DFT results

rearranged form of amorphous Si3N4 with NH2 and NH, after adsorbing 5.2 HCl per nm², removal of one surface atom as SiCl4(g), 1.16 nm² cell / HSE06//r2SCAN+rVV10 (remark: not checked against measurements; a rebuilt layer, which a real surface needn't reach; an upper bound; one patch of a glass that a learned potential made) / removal energy at the easiest site found, with any ligands taken from the surface: 3.58 eV
Mo(110), with half a layer of O in threefold hollows (2×1), after adsorbing 14.3 F per nm², removal of one surface atom as MoOF4(g), 1.12 nm² cell / RPBE//r2SCAN+rVV10 (remark: not checked against measurements; a rebuilt layer, which a real surface needn't reach; an upper bound) / removal energy at the easiest site found, with any ligands taken from the surface: 0.57 eV
Br-adsorbed Cu(110) (θ = 11.2 Br/nm², initially adsorbate-free surface), removal of one surface atom as CuBr2(g), 0.72 nm² cell / RPBE//r2SCAN+rVV10 (remark: not checked against measurements; a rebuilt layer, which a real surface needn't reach; an upper bound) / removal energy at the easiest site found, with any ligands taken from the surface: 0.72 eV
initially bare Si0.5Ge0.5(100), with buckled dimers (p(2×2)), after adsorbing 8.2 F per nm², removal of one surface atom as GeF4(g), 1.23 nm² cell / RPBE//r2SCAN+rVV10 (remark: not checked against measurements; a rebuilt layer, which a real surface needn't reach; an upper bound; one random arrangement of the alloy) / removal energy at the easiest site found, with any ligands taken from the surface: 5.14 eV
rearranged form of fluorinated rutile TiO2(110), with terminal F and bridging F, after replacing 5.2 O per nm² by 2 F each, removal of one surface atom as TiF4(g), 1.15 nm² cell / RPBE//r2SCAN+rVV10 (remark: not checked against measurements; a rebuilt layer, which a real surface needn't reach; an upper bound; sensitive to the slab's thickness) / removal energy at the easiest site found, with any ligands taken from the surface: -0.39 eV
initially bare amorphous InGaZnO4, after adsorbing 1.7 HBr per nm², removal of one surface atom as ZnBr2(g), 1.16 nm² cell / HSE06//r2SCAN+rVV10 (remark: not checked against measurements; a rebuilt layer, which a real surface needn't reach; an upper bound; one patch of a glass that a learned potential made) / removal energy at the easiest site found, with any ligands taken from the surface: 2.75 eV
surface-hydroxylated m-ZrO2(-111) having 4.5 bridging hydroxyls (OH) per nm² and then taking up 1.5 HCl/nm², removal of one surface atom as H2O(g), 1.33 nm² cell / RPBE//r2SCAN+rVV10 (remark: not checked against measurements; a rebuilt layer, which a real surface needn't reach; an upper bound) / removal energy at the easiest site found, with any ligands taken from the surface: 0.74 eV
(2×1)-reconstructed Si(100) with one Cl on every dimer atom after Cl→F exchange of 0.8 per nm², removal of one surface atom as SiF(g), 1.18 nm² cell / r2SCAN+rVV10 (remark: not checked against measurements; an upper bound) / removal energy at the easiest site found, with any ligands taken from the surface: 6.18 eV
rearranged form of fluorinated monoclinic HfO2(-111), with F, after replacing 4.6 O per nm² by 2 F each, removal of one surface atom as HfF4(g), 1.31 nm² cell / rev-vdW-DF2//r2SCAN+rVV10 (remark: not checked against measurements; a rebuilt layer, which a real surface needn't reach; an upper bound) / removal energy at the easiest site found, with any ligands taken from the surface: 2.34 eV
hydroxylated bixbyite In2O3(111), with 3.4 bridging OH per nm², after adsorbing 3.4 HCl per nm², removal of one surface atom as InCl3(g), 1.78 nm² cell / rev-vdW-DF2//r2SCAN+rVV10 (remark: not checked against measurements; a rebuilt layer, which a real surface needn't reach; an upper bound) / removal energy at the easiest site found, with any ligands taken from the surface: 3.47 eV
S-adsorbed Al(110) (θ = 2.2 S/nm², initially adsorbate-free surface), removal of one surface atom as Al(g), 0.90 nm² cell / r2SCAN+rVV10 (remark: not checked against measurements; an upper bound) / removal energy at the easiest site found, with any ligands taken from the surface: 3.84 eV
InP (110) surface, bare before adsorption, with 8.2 × 10¹⁴ H atoms/cm² adsorbed, removal of one surface atom as PH3(g), 1.47 nm² cell / RPBE//r2SCAN+rVV10 (remark: not checked against measurements; an upper bound) / removal energy at the easiest site found, with any ligands taken from the surface: 0.50 eV